Within r2SCAN, orthorhombic Au2PdMn6 in Fmmm is found to have a calculated VBM–CBM gap of 0.00 eV.